According to HSE06, N on O's site next to Ti on Hf's site in HfZrO4 (Pc) (polar orthorhombic phase, Hf and Zr in alternate (001) planes, charge 0, spin 1/2, on the O site with 2 Hf and 1 Zr at a mean 2.11 Å, about C1 symmetry, nucleus: O with 1 Hf at 2.05 Å, 1 Ti at 2.07 Å and 1 Zr at 2.16 Å, 2.62 Å from the atom with the most spin) (remark: this charge is never the stable one) has an isotropic ¹⁷O HFCC of -9.34 MHz, an anisotropic part b of the ¹⁷O hyperfine interaction (A∥ = a_iso + 2b) of -6.45 MHz, a spin density integrated over the atom's Voronoi cell of 0.036 electrons, a s-projected spin magnetization within the atom's PAW sphere of 0.001 electrons and a p-projected spin magnetization within the atom's PAW sphere of 0.032 electrons.